Formula & Symmetry & System & Theory & Remark & Defect formation energy [eV] \\
\hline
LaAuAs & P3m1 & neutral As-on-Au antisite, 27-atom cell, from the pure elements & DFT (PBEsol) & doubtful: a reported test of magnetic order or of stability may not show what is said of it & 0.00 \\